Calculated properties

InGaZnO4 in the amorphous state, O atom (bonded to 2 In and 2 Zn at 1.90 to 2.35 Å), quenched structure 8, no defects
functional: HSE06 on r2SCAN geometries
remark: such values missed their lab check; a learned potential made the glass
oxygen-17 quadrupolar coupling C_Q: 3.08 MHz